Computed values

NiP (nickel monophosphide) (Pbca) by DFT (r2SCAN) → one-dimensional rms displacement of Ni atoms at 298 K 0.071 Å, one-dimensional rms displacement of P atoms at 298 K 0.070 Å
SnGeVO$_{6}$ (P4$_{2}$nm) by r²SCAN+U and HSE06 (remark: signs depend on the cell's orientation) → e15 coefficient 0.16 C/m2, e31 coefficient 0.04 C/m2, e33 coefficient -0.14 C/m2
Ni$_{4}$TmP$_{2}$ (P4$_{2}$/mnm) by DFT (r2SCAN) → electron-phonon resistivity at 300 K 47 μΩ·cm
BiSrBaSbO$_{6}$ (R3), electrons as charge carriers by r²SCAN with spin–orbit coupling → largest ratio of power factor to scattering time at 300 K with a thermopower of at least 100 μV/K in magnitude 8.7 ×10¹⁰ W/(m K² s)